Simulation summary

Crystal & Case & Theory & Remark & ν̃_harm of the band's lowest-wavenumber component [cm^-1] & Harmonic wavenumber of the highest mode in the band [cm^-1] & ν̃_harm (E ⊥ surface) [cm^-1] & Harmonic wavenumber ν̃ probed by an in-plane electric field [cm^-1] \\
\hline
α-cristobalite SiO2(101) with 4.9 single silanols per nm² & band of the rock of CH3 bonded to Si (the highest in wavenumber of 3 such; 2 modes per cell) at the reacting site after the step O-H* + SiMe3(OMe) → O-SiMe2(OMe)* + CH4, 1.6 nm² cell & r2SCAN+rVV10 & such values missed their lab check in r2SCAN+rVV10; the product may have lower forms & 840 & 868 & 846 & 841 \\